C7H16F3NO3S [P-1] / DD-RSH-CAM / calculated smallest direct gap 11.53 eV
H8N2ClF [F-43m] / HSE06 hybrid DFT / calculated smallest direct gap 7.087 eV / orientationally averaged effective hole mass (harmonic average) 1.866 m0
C13H10N4O5 [C2], under biaxial strain of +3% in the (010) plane, other dimensions fixed / r²SCAN+D3(BJ)-ATM / calculated smallest direct gap 2.223 eV
Cd5Mg2Te7 [R3m] / M05-2X / calculated smallest direct gap 4.120 eV
Sr3Mg2Ag2Bi4 [P-3m1], -2.4% biaxial strain in the (0001) plane / HSE06 hybrid DFT / calculated smallest direct gap 0.207 eV
Cu2SiSe2S [Cmc2_1] / HSE06 hybrid DFT / calculated smallest direct gap 2.227 eV / orientationally averaged effective hole mass (harmonic average) 0.660 m0
GaScO3 [Cmcm] / DFT (PBEsol) / calculated smallest direct gap 3.446 eV
LiH3N3C3O3Cl [R3m] / HSE06 hybrid DFT / calculated smallest direct gap 6.445 eV
In2ZrSe3 [P21/m], +1.2% biaxial strain in the (010) plane / HSE06 hybrid DFT / calculated smallest direct gap 0.402 eV
BaMg2Hg3O6 [C2/m] / DD-RSH-CAM+SOC / calculated smallest direct gap 4.460 eV
CuAg2PCl6 [R3] / r²SCAN+D3(BJ) / calculated smallest direct gap 1.689 eV
C8H8ClNO6 [P-1], external pressure of 4 GPa / r²SCAN+rVV10 / calculated smallest direct gap 2.954 eV
Na2TlNbO4 [I-42m] / HSE06 hybrid DFT / calculated smallest direct gap 4.734 eV / orientationally averaged effective hole mass (harmonic average) 2.163 m0
SnSeO [P3_1], (0001) biaxial strain, ε = -1% / HSE06 hybrid DFT / calculated smallest direct gap 2.375 eV
InB3N2As2 [Pmm2] / EV93 / calculated smallest direct gap 0.305 eV
Y2Ag2HfZrS8 [C2/m] / SCAN0 / calculated smallest direct gap 2.481 eV